interstitial H in non-crystalline In-Zn oxide of metal ratio In:Zn = 5:1, N = 174 atoms, sample 6, EF − E_CBM = 0, with respect to ½H₂ by HISS (remark: a learned potential made the glass; not checked against measurements) => site-minimum formation energy, charge +1 -1.31 eV, most-stable-site formation energy (charge -1, only hydridic H counted at -1) 0.49 eV